Simulation summary

| Compound | Space group | Case | Method | Calculated smallest direct gap [eV] |
|---|---|---|---|---|
| Ba2HgSb2 | No. 36 | - | HSE06 | 0.517 |
| MgCdZn4O6 | - | (100)-oriented film, approximately 13 Å in thickness, {001}-oriented in the parent tetragonal frame, tin in place of the outermost zinc | r²SCAN | 2.161 |
| NaAlSe2 | I4/mcm | (100) surface, 7.5 Å film | r2SCAN+D3(BJ)-ATM | 3.279 |
| Hg2ZnSe3 | No. 156 | (11-20) facet, film thickness 6.3 Å | HSE06 | 1.798 |